First-principles data

We ran r²SCAN on CoNbSi [F-43m] and found that its volume is 14.6 Å³/atom.
When ordered CuAl5Te0.2S7.8 [P1] is calculated with r²SCAN+rVV10, the volume is 20.4 Å³/atom.